1. crystalline Zr gate electrode on amorphous ZrO2: r²SCAN with HSE06 band edges (remark: a learned potential made the glass; doubtful) hole barrier 4.211 eV
2. P63/mmc Tm(0001) on Pbca PdSe2(001): r²SCAN+rVV10 with HSE06 band edges (remark: this method failed a lab check: a barrier's change between two metals on one substrate; 4f levels left out) hole barrier 0.50 eV
3. crystalline ReRu gate electrode on amorphous HfO2, with 2 O/nm² at the interface: r²SCAN with HSE06 band edges (remark: a learned potential made the glass; doubtful) hole barrier 3.398 eV
4. amorphous Mg0.7Y0.3O0.84N0.21/4H-SiC stack: r²SCAN with hybrid band edges (remark: a learned potential made the glass) hole barrier 1.221 eV